First-principles data

According to PET-OMat-S (machine-learned potential), BaCaRh4In2 (space group P2/m) (remark: without LO-TO splitting) has a top optical phonon of 228 cm⁻¹.
According to PET-OMat-S (machine-learned potential), chromium diarsenide (space group Pnnm, orthorhombic) (remark: not the ground state; without LO-TO splitting) has a top optical phonon of 318 cm⁻¹.
According to GGA-PBEsol, cesium diuranate (space group C2/m, monoclinic) (+0.75% biaxial strain in the (001) plane) (remark: without LO-TO splitting) has a top optical phonon of 763 cm⁻¹.
At the r²SCAN level, the magnesium indium nitride Mg$_2$In$_6$N (space group Fm$\bar{3}$m, cubic) (remark: without LO-TO splitting) shows a top optical phonon of 181 cm⁻¹.
At the r2SCAN+D3(BJ) level, C$_6$H$_{16}$ClIN$_2$Zn (space group C2/c, monoclinic) (remark: without LO-TO splitting) shows a top optical phonon of 3152 cm⁻¹.
At the GGA-PBEsol level, the hafnium zirconium tin oxide Hf$_2$ZrSnO$_8$ (space group I$\bar{4}$2m, tetragonal) (remark: without LO-TO splitting) shows a top optical phonon of 699 cm⁻¹.
According to GGA-PBEsol, the tungsten molybdenum chromium carbide WMoCr$_2$C$_2$ (space group Pm, monoclinic) (remark: without LO-TO splitting) has a top optical phonon of 773 cm⁻¹.
At the MACE-MPA-0 (machine-learned potential) level, intermetallic TiMnCo$_4$ (space group F$\bar{4}$3m, cubic) (remark: without LO-TO splitting) shows a top optical phonon of 357 cm⁻¹.
According to MACE-MPA-0 (machine-learned potential), the gold ruthenium nickel silicide AuRuNiSi$_3$ (space group Pm, monoclinic) (remark: without LO-TO splitting) has a top optical phonon of 349 cm⁻¹.
At the GGA-PBEsol level, Bi4Sb3Se (space group Pm) (remark: without LO-TO splitting) shows a top optical phonon of 130 cm⁻¹.
According to PET-OMAD-S (machine-learned potential), TiSiSe (space group P4/nmm, tetragonal) (on the lattice of ZrSiSe) (remark: without LO-TO splitting) has a top optical phonon of 326 cm⁻¹.
According to PET-OMat-S (machine-learned potential), intermetallic Sc$_8$Ru$_2$LiZn (space group I4/mmm, tetragonal) (remark: without LO-TO splitting) has a top optical phonon of 365 cm⁻¹.
According to PET-OMat-S (machine-learned potential), the cobalt hafnium zirconium sulfide Co$_2$HfZr$_2$S$_8$ (space group C2/m, monoclinic) (remark: without LO-TO splitting) has a top optical phonon of 381 cm⁻¹.
According to MACE-MPA-0 (machine-learned potential), the zinc lead sulfide ZnPb$_4$S$_5$ (space group R$\bar{3}$m, rhombohedral) (remark: without LO-TO splitting) has a top optical phonon of 257 cm⁻¹.
According to MACE-MPA-0 (machine-learned potential), intermetallic Ti$_3$MoCo$_2$ (space group P$\bar{3}$m1, trigonal) (remark: without LO-TO splitting) has a top optical phonon of 264 cm⁻¹.
According to HSE, the chromium iron rhodium germanide CrFeRhGe (space group F$\bar{4}$3m, cubic) (remark: doubtful: the run may have ended in a false, metastable or unconverged electronic or spin state; without LO-TO splitting) has a top optical phonon of 279 cm⁻¹.